First-principles data

We ran r2SCAN+rVV10 on rearranged OH-terminated amorphous Ta<sub>2</sub>O<sub>5</sub> after adsorption of 3.1 HCl/nm² (1.27 nm² cell) (remark: from a provisional projection; one patch of a glass that a learned potential made; the starting surface has a lower form) and found that its mean H-O ICOHP for added H bonded to 1 O is -8.68 eV and its mean ICOBI per H–O bond, added H with 1 O neighbors is 0.69.